K2Se5Sn2 [C2/c, #15], at 3 GPa
functional: HSE06@PBE
calculated lowest direct bandgap: 1.681 eV

MoO9W2 [P-3m1, #164]
functional: HSE06@PBE
calculated VBM–CBM gap: 1.9 eV

C3Ge5 [Amm2, #38]
functional: DFT-PBE
volume: 15 A^3/atom

RuCuNi [P3m1]
functional: PET-OMat-S (machine-learned potential)
E_form: 0.2 eV per atom

monoclinic Ba2BiO6Ta
functional: DFT-PBEsol
volume: 16 A^3/atom

AlAs3Ga2 [I-4m2, #119]
functional: r2SCAN+D3(BJ)
K0: 78 GPa

Al2LaO6Sc [Imm2, #44], +3% biaxial strain in the (010) plane
functional: DFT-PBEsol
lattice constant a: 5.450 angstrom
b-axis lattice constant: 7.238 angstrom
unit-cell parameter c: 5.372 angstrom
crystal density: 5.231 g/cm³
average nearest-neighbour interatomic distance: 1.973 angstrom
distance from scandium to the closest atom in its first coordination shell: 2.157 angstrom

Cu3Au-type Cu3Pt
functional: r2SCAN+rVV10
D(E) averaged from about 0.2 eV below to about 0.2 eV above EF: 0.409 states/eV per atom